Simulation summary

Within r2SCAN+U+rVV10, Fe2RhI8 (space group Cm) is found to have a principal component of the electric field gradient at the rhodium site of -0.26 ×10²¹ V/m² and an electric field gradient asymmetry η at the rhodium nucleus of 0.84.
Within r2SCAN meta-GGA, SrCaLaSbO6 (space group Pc) is found to have a principal component of the electric field gradient at the strontium site of -5.39 ×10²¹ V/m², an electric field gradient asymmetry η at the strontium nucleus of 0.11, a Sr quadrupolar coupling constant C_Q (absolute value) of 39.8 MHz, a highest zero-field quadrupole resonance frequency of the Sr nuclei of 6.62 MHz, a principal component of the electric field gradient at the calcium site of -0.62 ×10²¹ V/m² and an electric field gradient asymmetry η at the calcium nucleus of 0.93.
Within r2SCAN+U, NaLiUBr6 (space group P-31c) is found to have a principal component of the electric field gradient at the sodium site of -0.051 ×10²¹ V/m², an electric field gradient asymmetry η at the sodium nucleus of 0.00, a Na quadrupolar coupling constant C_Q (absolute value) of 0.128 MHz, a highest zero-field quadrupole resonance frequency of the Na nuclei of 0.064 MHz, a principal component of the electric field gradient at the lithium site of -0.007 ×10²¹ V/m² and an electric field gradient asymmetry η at the lithium nucleus of 0.00.
Within r2SCAN+rVV10, C5H9N3S (space group P-1) is found to have a principal component of the electric field gradient at the sulfur site of 21.5 ×10²¹ V/m², an electric field gradient asymmetry η at the sulfur nucleus of 0.44, a S quadrupolar coupling constant C_Q (absolute value) of 36.0 MHz and a highest zero-field quadrupole resonance frequency of the S nuclei of 18.6 MHz.